Computed values

* NbTe₃ (space group Cmcm): r²SCAN+rVV10 N(EF) with SOC 0.42 per eV per atom
* m-tantalum trisulfide: r²SCAN+rVV10 percent change in lattice parameter a per 1% change in volume 0.52, percentage b-axis strain at 1% volumetric strain 0.10, Δc/c0 in percent at a ΔV/V0 of 1% 0.47